DFT results

r2SCAN+rVV10 gives amorphous Si69Ca31 oxynitride with 50% N (remark: a learned potential made the glass) a mass per unit volume of 2.849 g/cm^3, a Young's modulus (Y) of 127 GPa, a ⟨CN_cation⟩ of 4.65, an average distance between bonded atoms of 2.000 Å and a formation energy of -2.14 eV/atom.
r2SCAN+rVV10 gives Si25.5Zr8.9B2.6O44.2N18.9 glass (remark: a learned potential made the glass) a mass per unit volume of 3.183 g/cm^3, a Young's modulus (Y) of 102 GPa, a ⟨CN_cation⟩ of 4.28, an average distance between bonded atoms of 1.789 Å and a formation energy of -2.43 eV/atom.
r2SCAN+rVV10 gives Si23.3La12O64.7 glass (remark: a learned potential made the glass) a mass per unit volume of 3.899 g/cm^3, a Young's modulus (Y) of 75.8 GPa, a ⟨CN_cation⟩ of 5.03, an average distance between bonded atoms of 2.046 Å and a formation energy of -3.28 eV/atom.
r2SCAN+rVV10 predicts that Sn10.2Ga9.5In9.5Ge7.3O63.5 glass (remark: a learned potential made the glass) has a mass per unit volume of 5.960 g/cm^3, a Young's modulus (Y) of 108 GPa, a ⟨CN_cation⟩ of 5.24, an average distance between bonded atoms of 2.008 Å and a formation energy of -1.82 eV/atom.
r2SCAN+rVV10 predicts that phosphorus-tellurium-selenium glass (5 at.% P, 50 at.% Te and 45 at.% Se) (remark: a learned potential made the glass) has a mass per unit volume of 5.093 g/cm^3, a Young's modulus (Y) of 18.4 GPa, an average atomic coordination of 2.23, an average distance between bonded atoms of 2.603 Å and a formation energy of 0.0902 eV/atom.
r2SCAN+rVV10 predicts that Si21.3Al12.7Zn2.2O63.8 glass (remark: a learned potential made the glass) has a mass per unit volume of 2.640 g/cm^3, a Young's modulus (Y) of 83.9 GPa, a ⟨CN_cation⟩ of 4.07, an average distance between bonded atoms of 1.701 Å and a formation energy of -2.95 eV/atom.
r2SCAN meta-GGA gives non-crystalline iron-cobalt-hafnium-boron (67 at.% Fe, 13 at.% Co, 13 at.% Hf and 7 at.% B) (remark: a learned potential made the glass) a mass per unit volume of 9.140 g/cm^3, an average atomic coordination of 12.4, an average distance between bonded atoms of 2.608 Å and a formation energy of 0.0264 eV/atom.
r2SCAN+rVV10 gives germanium-arsenic-tellurium-selenium glass (15 at.% Ge, 20 at.% As, 20 at.% Te and 45 at.% Se) (remark: a learned potential made the glass) a mass per unit volume of 4.625 g/cm^3, a Young's modulus (Y) of 15.8 GPa, an average atomic coordination of 2.51, an average distance between bonded atoms of 2.474 Å and a formation energy of -0.0663 eV/atom.
r2SCAN meta-GGA gives amorphous Ca70La30 (remark: a learned potential made the glass) a mass per unit volume of 2.780 g/cm^3, an average atomic coordination of 12.4, an average distance between bonded atoms of 3.895 Å and a formation energy of 0.107 eV/atom.
r2SCAN+rVV10 predicts that silicon-antimony-tellurium glass (18 at.% Si, 26 at.% Sb and 56 at.% Te) (remark: a learned potential made the glass) has a mass per unit volume of 5.116 g/cm^3, a Young's modulus (Y) of 19.3 GPa, an average atomic coordination of 2.68, an average distance between bonded atoms of 2.705 Å and a formation energy of 0.0185 eV/atom.
r2SCAN+rVV10 gives Si33.9O62.8N3.3 glass (remark: a learned potential made the glass) a mass per unit volume of 2.289 g/cm^3, a Young's modulus (Y) of 78.8 GPa, a ⟨CN_cation⟩ of 4.00, an average distance between bonded atoms of 1.629 Å and a formation energy of -2.84 eV/atom.
r2SCAN+rVV10 gives Zr17.5La9.4Hf8O65.1 glass (remark: a learned potential made the glass) a mass per unit volume of 6.627 g/cm^3, a Young's modulus (Y) of 125 GPa, a ⟨CN_cation⟩ of 6.70, an average distance between bonded atoms of 2.241 Å and a formation energy of -3.73 eV/atom.